Simulation summary

Vacancy-assisted lithium migration in TiAl₃ (space group I4/mmm) (substitutional on the Al site, paired with V_Al) was studied in RPBE on r²SCAN geometries (remark: the same calculation in r2SCAN missed its lab check; an upper bound), where its extrinsic diffusion activation energy (fixed vacancy concentration) equals 0.87 eV. Within r²SCAN, W migration by the vacancy mechanism in TaN (space group P-6m2) (on Ta's site, paired with a vacancy of Ta) (remark: this method missed its lab check) is found to have an extrinsic diffusion activation energy (fixed vacancy concentration) of 3.58 eV. Cu migration by the vacancy mechanism in TiC (space group Fm-3m) (on Ti's site, paired with a vacancy of Ti) was studied in PBEsol on r²SCAN geometries (remark: the same calculation in r2SCAN missed its lab check; a lower path may be missing), where its extrinsic diffusion activation energy (fixed vacancy concentration) equals 1.99 eV. Vacancy-assisted copper migration in ZrC (space group Fm3̄m) (substitutional on the C site, paired with V_C) was studied in optB86b-vdW on r²SCAN geometries (remark: the same calculation in r2SCAN missed its lab check), where its extrinsic diffusion activation energy (fixed vacancy concentration) equals 2.94 eV. Within r²SCAN, vacancy-assisted manganese migration in Ti₂N (space group P4₂/mnm) (substitutional on the Ti site, paired with V_Ti) (remark: this method missed its lab check) is found to have an extrinsic diffusion activation energy (fixed vacancy concentration) of 2.05 eV. Within RPBE on r²SCAN geometries, Co migration by the vacancy mechanism in Mo2N (space group I41/amd) (on Mo's site, paired with a vacancy of Mo) (remark: the same calculation in r2SCAN missed its lab check; the host's order may not be its lowest; the perfect host can distort, which makes this less sure; the ideal crystal is unstable in this method; may not be converged with the cell's size; a lower path may be missing) is found to have an extrinsic diffusion activation energy (fixed vacancy concentration) of 2.53 eV. Within optB86b-vdW on r²SCAN geometries, vacancy-assisted titanium migration in NiSi (space group Pnma) (substitutional on the Ni site, paired with a Ni vacancy, b < a < c setting) (remark: the same calculation in r2SCAN missed its lab check; an upper bound) is found to have an extrinsic diffusion activation energy (fixed vacancy concentration) of 1.87 eV. Ni migration by the vacancy mechanism in ZrB2 (space group P6/mmm) (on Zr's site, paired with a vacancy of Zr) was studied in r²SCAN (remark: this method missed its lab check; may not be converged with the cell's size; an upper bound; a lower path may be missing), where its extrinsic diffusion activation energy (fixed vacancy concentration) equals 4.23 eV. Li migration by the vacancy mechanism in ZrN (space group Fm-3m) (on Zr's site, paired with a vacancy of Zr) was studied in r²SCAN (remark: this method missed its lab check), where its extrinsic diffusion activation energy (fixed vacancy concentration) equals 3.39 eV. Vacancy-assisted silver migration in CuAl₂ (space group I4/mcm) (substitutional on the Al site, paired with V_Al) was studied in optB86b-vdW on r²SCAN geometries (remark: the same calculation in r2SCAN missed its lab check), where its extrinsic diffusion activation energy (fixed vacancy concentration) equals 0.42 eV. Within r²SCAN, Co migration by the vacancy mechanism in HfN (space group Fm-3m) (on N's site, paired with a vacancy of N) (remark: this method missed its lab check) is found to have an extrinsic diffusion activation energy (fixed vacancy concentration) of 2.96 eV. Ag migration by the vacancy mechanism in Ti2AlC (space group P63/mmc) (on Al's site, paired with a vacancy of Al) was studied in RPBE on r²SCAN geometries (remark: the same calculation in r2SCAN missed its lab check), where its extrinsic diffusion activation energy (fixed vacancy concentration) equals 0.68 eV. Vacancy-assisted sodium migration in Al₃Sc (space group Pm3̄m) (substitutional on the Al site, paired with V_Al) was studied in RPBE on r²SCAN geometries (remark: the same calculation in r2SCAN missed its lab check), where its extrinsic diffusion activation energy (fixed vacancy concentration) equals 0.93 eV. Within optB86b-vdW on r²SCAN geometries, vacancy-assisted cobalt migration in RuAl (space group Pm3̄m) (substitutional on the Ru site, paired with V_Ru) (remark: the same calculation in r2SCAN missed its lab check; an upper bound) is found to have an extrinsic diffusion activation energy (fixed vacancy concentration) of 2.16 eV. Vacancy-assisted tin migration in NiAl (space group Pm3̄m) (substitutional on the Al site, paired with V_Al) was studied in RPBE on r²SCAN geometries (remark: the same calculation in r2SCAN missed its lab check; an upper bound), where its extrinsic diffusion activation energy (fixed vacancy concentration) equals 1.46 eV. Within RPBE on r²SCAN geometries, vacancy-assisted titanium migration in TaSi₂ (space group P6₂22) (substitutional on the Ta site, paired with V_Ta) (remark: the same calculation in r2SCAN missed its lab check; an upper bound) is found to have an extrinsic diffusion activation energy (fixed vacancy concentration) of 5.28 eV. Vacancy-assisted ruthenium migration in WC (space group P6̄m2) (substitutional on the C site, paired with V_C) was studied in PBEsol on r²SCAN geometries (remark: the same calculation in r2SCAN missed its lab check; an upper bound), where its extrinsic diffusion activation energy (fixed vacancy concentration) equals 2.25 eV. Ru migration by the vacancy mechanism in NbC (space group Fm-3m) (on C's site, paired with a vacancy of C) was studied in r²SCAN (remark: this method missed its lab check), where its extrinsic diffusion activation energy (fixed vacancy concentration) equals 2.45 eV. Vacancy-assisted copper migration in Ta₄N₃ (space group I4/mmm) (ordered alloy, substitutional on the Ta site, paired with a Ta vacancy) was studied in r²SCAN (remark: this method missed its lab check), where its extrinsic diffusion activation energy (fixed vacancy concentration) equals 4.08 eV. Within RPBE on r²SCAN geometries, vacancy-assisted aluminum migration in MoSi₂ (space group I4/mmm) (substitutional on the Si site, paired with V_Si) (remark: the same calculation in r2SCAN missed its lab check; may not be converged with the cell's size) is found to have an extrinsic diffusion activation energy (fixed vacancy concentration) of 0.67 eV. Within r²SCAN, vacancy-assisted silver migration in TiN (space group Fm3̄m) (substitutional on the N site, paired with V_N) (remark: this method missed its lab check) is found to have an extrinsic diffusion activation energy (fixed vacancy concentration) of 3.54 eV. Within optB86b-vdW on r²SCAN geometries, vacancy-assisted gold migration in CoSi₂ (space group Fm3̄m) (substitutional on the Si site, paired with V_Si) (remark: the same calculation in r2SCAN missed its lab check) is found to have an extrinsic diffusion activation energy (fixed vacancy concentration) of 0.44 eV. Within PBEsol on r²SCAN geometries, Cu migration by the vacancy mechanism in VN (space group P-6m2) (on N's site, paired with a vacancy of N) (remark: the same calculation in r2SCAN missed its lab check; an upper bound) is found to have an extrinsic diffusion activation energy (fixed vacancy concentration) of 2.18 eV. Co migration by the vacancy mechanism in W2C (space group P-31m) (on W's site, paired with a vacancy of W) was studied in PBEsol on r²SCAN geometries (remark: the same calculation in r2SCAN missed its lab check; a lower path may be missing), where its extrinsic diffusion activation energy (fixed vacancy concentration) equals 2.46 eV.